Calculated properties

Calculations on ordered AlSe₀.₅S₀.₅ (R3m, no. 160) with PET-OMat-S+D3(BJ) (machine-learned potential) yield a C44 of 9.49 GPa and a Hill-averaged Poisson ratio of 0.248.
With PBEsol, we obtain for TiSiO₄ (titanium orthosilicate) (Cmmm, no. 65) a m_e* of 0.82 mₑ.
With PW91, we obtain for YSc₂In₃N₆ (C2/m, no. 12) (+1% biaxial strain in the (010) plane) (remark: doubtful) a hole eff. mass (directional harmonic avg.) of 0.567 mₑ.
With TPSS, we obtain for ordered PbSe₀.₅Te₀.₅ (R-3m, no. 166) a V/N of 32.1 Å³/atom.
With PET-OMat-S+D3(BJ) (machine-learned potential), we obtain for GeSi3C4 (P3m1) an arithmetic mean of the Voigt and Reuss shear moduli of 175.9 GPa, a Young's modulus (Voigt–Reuss–Hill average) of 411.8 GPa, a C11 of 465.7 GPa, a C12 of 104.8 GPa, a C13 of 53.74 GPa and a C33 of 518.4 GPa.
Calculations on orthorhombic sodium hydroxide (+3% biaxial strain in the (001) plane) with PBEsol+D3(BJ) yield a hole eff. mass (directional harmonic avg.) of 1.325 mₑ.
With PET-OMAD-S (machine-learned potential), we obtain for ordered Sc₀.₅In₀.₂₅Al₀.₂₅N (P4/mmm, no. 123) a B_0 of 194 GPa.
With HSE03+SOC, we obtain for AlGaN2 (P4/mmm) a calculated energy gap of 2.29 eV.